Calculated properties

PET-OMat-S (machine-learned potential) run on S-MgCuAl2, Li substituting for Mg, 1 in 12 finished: substitution energy = -0.14 eV
PET-OMAD-S (machine-learned potential) run on InAlSbAs (P3m1), Ge substituting for In (next to 3 As and 1 Sb), 1 in 9 finished: substitution energy = 0.79 eV
PET-OMat-S (machine-learned potential) run on tantalum nitride (TaN) (P6_3/mmc), In substituting for Ta (site 1 of 2), 1 in 16 finished: substitution energy = 5.07 eV
GGA-PBE run on strontium palladium zinc silicide (SrPdZnSi2) (I-4m2), Cu substituting for Zn, 1 in 5 finished: substitution energy = -0.02 eV
revTPSS run on Al2SeS (P-6m2), P substituting for Se, 1 in 18 (remark: doubtful: it includes the strain energy of another functional's geometry) finished: substitution energy = 1.92 eV
r²SCAN run on CdZnSSe (P3m1), Br substituting for Se, 1 in 9 finished: substitution energy = 0.88 eV
MS2 run on GeSi3 (P3m1), Mg substituting for Si (next to 1 Ge and 3 Si), 1 in 27 (remark: doubtful: it includes the strain energy of another functional's geometry) finished: substitution energy = 2.25 eV
r2SCAN+D3(BJ)-ATM run on TaSiC2 (P3m1), P substituting for C (site 1 of 6), 1 in 24 finished: substitution energy = 0.49 eV
r²SCAN run on tin niobium sulfide (SnNbS4) (P3m1), Cr substituting for Nb, 1 in 4 (remark: doubtful: it includes the strain energy of another functional's geometry) finished: substitution energy = 0.76 eV
MACE-MPA-0 (machine-learned potential) run on CaSnSiO5 (C2/c), Nb substituting for Si, 1 in 4 finished: substitution energy = 1.63 eV
GGA-PBE run on scandium gallium aluminum oxide (Sc2GaAlO6) (R3), Ge substituting for Ga, 1 in 4 finished: substitution energy = 2.33 eV
MACE-MPA-0+D3(BJ) (machine-learned potential) run on cadmium telluride (CdTe) (I-4m2), In substituting for Cd, under +0.75% of biaxial strain in the (001) plane, 1 in 16 (remark: doubtful) finished: substitution energy = 0.63 eV
SCAN run on Ge3Sn (P3m1), Ga substituting for Ge (next to 1 Ge and 3 Sn), 1 in 27 (remark: doubtful: it includes the strain energy of another functional's geometry) finished: substitution energy = 0.03 eV
GGA-PBEsol run on hafnium nitride (Hf3N4) (I4_1/amd), Bi substituting for Hf (4-fold site), 1 in 12 finished: substitution energy = 6.01 eV
GGA-PBEsol run on InGaPAs (R3m), Zn substituting for Ga, 1 in 7 finished: substitution energy = 0.42 eV
GGA-PBE run on SiC (Cm), N substituting for C (next to 2 C and 2 Si), 1 in 15 finished: substitution energy = -1.10 eV
DFT-LDA run on indium gallium aluminum nitride (In3Ga2Al3N8) (P3m1), Cd substituting for Ga (site 2 of 2), 1 in 6 (remark: doubtful: it includes the strain energy of another functional's geometry) finished: substitution energy = 3.33 eV
PET-OMat-S (machine-learned potential) run on BN (P-6m2), Sn substituting for B (site 1 of 2), 1 in 18 (remark: doubtful: it includes the strain energy of another functional's geometry) finished: substitution energy = 6.08 eV
PW91 run on kesterite Cu2ZnSnS4, Al substituting for Sn, 1 in 4 (remark: doubtful: it includes the strain energy of another functional's geometry) finished: substitution energy = -1.65 eV
r²SCAN run on thorium bismuth selenide (ThBiSe) (P4/nmm), Zr substituting for Th, 1 in 8 finished: substitution energy = 1.81 eV
PET-MAD-S 1.6 (machine-learned potential) run on GaAlN2 (Pmn21), Si substituting for Ga, 1 in 8 finished: substitution energy = -1.58 eV
RPBE run on Cd5BeS3Se3 (P3m1), Cl substituting for S (site 1 of 3), 1 in 12 (remark: doubtful: it includes the strain energy of another functional's geometry) finished: substitution energy = 0.42 eV
GGA-PBE run on zinc blende GaSb (F-43m), Pb substituting for Ga, 1 in 16 (remark: doubtful) finished: substitution energy = 1.09 eV
PET-MAD-S 1.6 (machine-learned potential) run on WMo3N4 (P-6m2), B substituting for N (next to 3 Mo and 3 W), 1 in 16 finished: substitution energy = 0.25 eV
GGA-PBE run on zirconium ruthenium oxide (ZrRuO4) (Cmmm), Bi substituting for Ru, 1 in 4 finished: substitution energy = -0.18 eV
r²SCAN run on ruthenium oxide (RuO2) (P4_2/mnm), N substituting for O, 1 in 16 finished: substitution energy = 2.56 eV
AM05 run on iridium oxide (IrO2) (Pa-3), In substituting for Ir, 1 in 8 (remark: doubtful: it includes the strain energy of another functional's geometry) finished: substitution energy = -1.35 eV
r²SCAN run on Si2CGe (Pmm2), Li substituting for Si (next to 2 Ge and 2 Si), 1 in 16 finished: substitution energy = -0.46 eV
GGA-PBEsol run on titanium molybdenum silicide (Ti3MoSi4) (Pmmm), Fe substituting for Mo, under -1.5% of biaxial strain in the (010) plane (on the ordered crystal's own axes), 1 in 4 finished: substitution energy = 0.30 eV
GGA-PBEsol run on gallium aluminum arsenide (Ga4Al3As7) (Cm), Si substituting for Al (site 2 of 3), 1 in 6 (remark: doubtful: it includes the strain energy of another functional's geometry) finished: substitution energy = 1.62 eV
rSCAN run on sodium magnesium arsenide (NaMgAs) (P4/nmm), Se substituting for As, 1 in 8 (remark: doubtful: it includes the strain energy of another functional's geometry) finished: substitution energy = 0.20 eV
GGA-PBEsol run on magnesium zinc oxide (MgZnO2) (C2/m), P substituting for O (next to 3 Mg and 3 Zn), 1 in 16 finished: substitution energy = 7.01 eV